First-principles data

amorphous In-Ga-Zn oxide (In:Ga:Zn = 1:1:4), Zn atom (bonded to 4 O; 3.90 Å from the defect) at an O vacancy holding one H (charge +1; as H on metal; the missing O was bonded to 2 Ga and 2 Zn; nearest metals Ga at 1.8 Å, Ga at 1.9 Å, Zn at 2.5 Å, Zn at 2.7 Å and Zn at 3.3 Å) | LAK on r2SCAN geometries (remark: such values missed their lab check; a learned potential made the glass; includes a lasting rearrangement of the glass) | quadrupole coupling C_Q of ⁶⁷Zn: -10.8 MHz
amorphous phase of In-Ga-Zn-O with 4:2:3 cation stoichiometry, Zn atom (neighbours O at 1.94, 1.94 and 2.06 Å; H at 1.58 Å; nearest metal Zn at 2.87 Å; 1.58 Å from the defect) at interstitial H (charge -1; as H on metal; nearest metals Zn at 1.6 Å, In at 2.0 Å, Zn at 2.7 Å, Zn at 2.8 Å and Zn at 3.1 Å) | LAK on r2SCAN geometries (remark: such values missed their lab check; a learned potential made the glass; usually not the lowest form at this charge; includes a lasting rearrangement of the glass; the sign means little, as η is near 1) | quadrupole coupling C_Q of ⁶⁷Zn: -15.7 MHz | field-gradient asymmetry η: 0.97
amorphous InGaZnO4 (cooled at 3 K/ps), Zn atom (bonded to 3 O at 1.88 to 1.95 Å), defect-free, quenched sample 6 | r2SCAN with semicore states (remark: such values missed their lab check; a learned potential made the glass) | quadrupole coupling C_Q of ⁶⁷Zn: 55.4 MHz
amorphous Ga-Zn oxide (Ga:Zn = 1:1), Zn atom (bonded to 4 O and 1 H; to 4 O without the defect; 1.90 Å from the defect) at an O vacancy holding one H (charge -1; as H on metal; the missing O was bonded to 2 Ga and 2 Zn; nearest metals Ga at 1.1 Å, Ga at 1.7 Å, Zn at 2.3 Å, Zn at 2.4 Å and Zn at 3.5 Å) | HSE06 on r2SCAN geometries (remark: such values missed their lab check; a learned potential made the glass; metals trap two of the electrons) | quadrupole coupling C_Q of ⁶⁷Zn: 11.3 MHz